First-principles data

oxygen-vacancy–nitrogen complex near the interface of an amorphous Al2O3 film on amorphous InGaZnO4, 5.1 Å from interface 2 on the amorphous Al2O3 side by HSE06 hybrid DFT (remark: one site in one model; this method missed its lab check) => isotropic N-14 hyperfine coupling constant of the atom with the largest spin density, charge state 0 17.3 MHz
an O vacancy with added N near the interface of amorphous Al2O3 on amorphous InGa3Zn2O8, 0.4 Å into the amorphous Al2O3 from interface 2 by HSE06 hybrid DFT (remark: one site in one model; this method missed its lab check) => isotropic N-14 hyperfine coupling constant of the atom with the largest spin density, charge state +4 49.2 MHz
O vacancy with extra NH, near the a-Al2O3/a-In3GaZn2O8 interface, 0.4 Å from interface 1 on the amorphous In3GaZn2O8 side by HSE06 hybrid DFT (remark: one site in one model; this method missed its lab check) => isotropic N-14 hyperfine coupling constant of the atom with the largest spin density, charge state +3 33.1 MHz
N≡C3 in place of •Si≡C3 near the {0001} 4H-SiC–SiO2 interface, distance from interface 1 0.8 Å, within 4H-SiC, (0001) Si-face in contact with SiO2 by HSE06 hybrid DFT (remark: one site in one model; this method missed its lab check) => isotropic N-14 hyperfine coupling constant of the atom with the largest spin density, charge state -1 63.3 MHz